First-principles data

Calculations on tin(IV) sulfide (space group #227) (shear strain of +3.6% between the [001] and [110] directions) with MACE-MPA-0 (machine-learned potential) yield an elastic strain energy of 3.273 meV per atom and a shear stress τ of 1.224 GPa.